Computed values

When the manganese–arsenic complex (MnGa–AsN) in wurtzite GaN (charge 0, spin 2, about C3v symmetry, nucleus: Mn with 3 N at 1.99 to 2.00 Å and 1 As at 2.31 Å, part of the defect and with the most spin) is calculated with PBEsol on HSE06 geometries (remark: not checked against measurements), the nuclear quadrupole coupling constant of ⁵⁵Mn is 117 MHz.